Task: estimate the PBEsol result for YS$_2$ [#14].
Answer: B$_0$ 90 GPa